crystal & functional & remark & result \\
\hline
Sb$_{34}$Te$_{34}$Se$_{32}$ glass & r2SCAN+rVV10 & a learned potential made the glass & mass density ρ$_m$ 5.589 g cm⁻³; Young's modulus E 22.141 GPa; mean coordination 2.632; average bond length d$_{avg}$ 2.770 Å; energy of formation ΔE$_f$ -0.084 eV atom⁻¹ \\
28.6Nb$_2$O$_5$·42.9HfO$_2$·14.3La$_2$O$_3$·14.3TiO$_2$ glass & r2SCAN+rVV10 & a learned potential made the glass & dens. 6.22 g cm⁻³ \\
45.5La$_2$O$_3$·50.7HfO$_2$·3.7Ta$_2$O$_5$ glass & r2SCAN+rVV10 & a learned potential made the glass & dens. 7.52 g cm⁻³ \\
Sn$_9$Ge$_{21}$Te$_5$Se$_{65}$ glass & r2SCAN+rVV10 & a learned potential made the glass & mass density ρ$_m$ 4.519 g cm⁻³; Young's modulus E 17.737 GPa; mean coordination 2.603; average bond length d$_{avg}$ 2.448 Å; energy of formation ΔE$_f$ -0.197 eV atom⁻¹ \\
Ge$_{31}$Si$_9$Te$_{43}$S$_{17}$ glass & r2SCAN+rVV10 & a learned potential made the glass & dens. 4.57 g cm⁻³ \\
amorphous Si61B28Al11 oxide & r2SCAN+rVV10 & a learned potential made the glass; the cells have voids & dens. 2.25 g cm⁻³ \\
Ag$_{14}$Ga$_6$Se$_{80}$ glass & r2SCAN+rVV10 & a learned potential made the glass & mass density ρ$_m$ 5.131 g cm⁻³; Young's modulus E 21.419 GPa; mean coordination 2.920; average bond length d$_{avg}$ 2.514 Å; energy of formation ΔE$_f$ -0.023 eV atom⁻¹ \\
amorphous Al76Si12Zr12 oxide & r2SCAN+rVV10 & a learned potential made the glass & mass density ρ$_m$ 3.419 g cm⁻³; Young's modulus E 142.405 GPa; avg. CN of cations 4.721; average bond length d$_{avg}$ 1.841 Å; energy of formation ΔE$_f$ -3.237 eV atom⁻¹ \\